Simulation summary

Calculations on IrAuZn2 [P4/mmm] with r2SCAN yield an unscreened plasma energy of the conduction electrons of 5.11 eV, a minimum unscreened plasma energy over polarizations of 4.60 eV, a first (lowest) plasmon energy of 13.79 eV, a solar absorptance of an opaque sample of 42 %, a visible light transmission (VLT) through a 10 nm film of 25 % and a bandwidth of hyperbolic dispersion of 0.00 eV.
Calculations on SnZn₂Rh₄Zr [P4/mmm] with r2SCAN yield a λ at the reflectance dip of 700 nm and a reflectance at the dip minimum of 48 %.
Calculations on plutonium disulfide [P4/nmm] with r2SCAN yield a net spin moment of 0.0 μ_B/atom.
Calculations on NH₄OCl [P2₁/c] with r2SCAN+rVV10 yield a hole effective mass at 2 degrees from the direction perpendicular to the bc plane of 1.5 m_e, a valence-band hole effective mass at an angle of 2° to c of 3.9 m_e and a b-axis hole effective mass of 8.9 m_e.